[DFT-PBEsol] monoclinic ordered Pb₄CdSe₀.₅S₂.₅Te₂ (Cm): mean atomic volume = 27.5 Å³ per atom
[r2SCAN+rVV10] tetragonal VCr₂Mn (I4/mmm), Cd atom occupying a Mn lattice site (Cd_Mn), substituted fraction x = 1/8: electronic DOS in a window of about ±0.4 eV centered on the Fermi energy = 0.695 states/eV per atom
[DFT-r2SCAN] monoclinic Tl₂TeCl₂Br₄ (C2/m), Cd atom occupying a Tl lattice site (Cd_Tl), substituted fraction x = 1/8: substitution energy E_sub = 1.39 eV
[DFT-r2SCAN] ScPtNiGa (P-6m2), (11-20) surface, 8.3 Å film: electronic DOS in a window of about ±0.2 eV centered on the Fermi energy = 0.613 states/eV per atom
[DFT-PBEsol] triclinic Ti₄CO₅ (P-1), neutral vacant Ti site (Va_Ti) (next to 2 C and 4 O), 30-atom supercell, referenced to the pure elements: energy of formation = 4.45 eV
[DFT-HSE06] ordered YAs₀.₅Sb₀.₅, thin film exposing the (11-20) face, film thickness ~8 Å, plane indexed on the ordered lattice, Lu replacing the outermost Y atoms: computed lowest direct band-gap energy E_dir = 0.785 eV
[HSEsol] MgSc2N (P63/mmc), (11-20) surface, 6.4 Å film: WF = 3.17 eV
[HISS] tetragonal Zr₂AuGe₂ (P4/mbm), (100)-oriented surface, film thickness 6.8 Å: electronic DOS in a window of about ±0.2 eV centered on the Fermi energy = 0.608 states/eV per atom
[DFT-r2SCAN] monoclinic YPd₈Ga₄ (C2/m), In atom occupying a Ga lattice site (In_Ga), substituted fraction x = 1/8: unit-cell edge length a = 10.29 Å, b lattice parameter = 8.822 Å, c lattice constant = 5.360 Å, ⟨d⟩ from the doped site to its 10 NNs = 2.714 Å, volume change per atom = 1.907 %
[DFT-PBEsol] tetragonal Fr₅HF₄ (I4/m): mean atomic volume = 28.9 Å³ per atom
[DFT-PBEsol] tetragonal Y₂Ge₃N₄O₃ (P-42₁m): B0 = 139 GPa
[DFT-r2SCAN] rhombohedral Pd₃AuSb₈ (R-3), (0001)-oriented surface, film thickness 11.3 Å: WF = 4.44 eV
[r2SCAN+SOC] orthorhombic LaNi₂In (Pmma): electronic DOS in a window of about ±0.4 eV centered on the Fermi energy = 0.647 states/eV per atom
[SCAN] monoclinic CoTeI (P2₁/m), 2D slab, 1L nanosheet: computed lowest direct band-gap energy E_dir = 1.277 eV
[SevenNet-0 (machine-learned potential)] trigonal Ta₃MoC₂ (P3m1), neutral vacant Mo site (Va_Mo), 24-atom supercell, referenced to the pure elements: energy of formation = 2.95 eV
[DFT-r2SCAN] In2GaV3C3Ge3, sheet (remark: doubtful: the cell and its end members may not have kept one structure): enthalpy of mixing from the two-dimensional end members InVCGe and GaVCGe of the same structure type = -10.55 meV atom⁻¹